First-principles data

1. S/Rh(111) (single adatom): DFT (PBEsol) shortest distance to an Rh atom at the transition state of the lowest-barrier hop 2.19 Å, vertical distance above the clean surface's outermost atom at the saddle of the minimum-barrier hop 1.70 Å, net atomic charge from Bader analysis at the saddle of the easiest hop -0.25 e, absolute value of the Hirshfeld-projected spin moment on the adatom, easiest-hop TS 0.00 Bohr magnetons